Benchmark for NaZn3(H2AsO4)(AsO4)2 (C2/c)

Density: calculated: r2SCAN 4.58 g/cm³ | expt.: 4.49 g/cm³ (o'danielite, calculated from X-ray cell)